DFT results

r²SCAN+rVV10 run on rutile-phase TiO2 doped substitutionally with 1 Be in place of Ti and interstitially with 2 H per 16 formula units, stress-free P1 structure, lowest-energy arrangement identified (remark: not checked against measurements; the rutile cell is partly reconstructed; the rutile cell can't hold a distortion that may lower it) finished: mean distance between titanium and its coordinating neighbours = 1.946 Å, smallest nearest-neighbor distance around Ti = 1.798 Å, ECoN(Ti) = 5.7, max. Ti displacement from ideal site = 0.24 Å, mean distance between beryllium and its coordinating neighbours = 1.636 Å, smallest nearest-neighbor distance around Be = 1.574 Å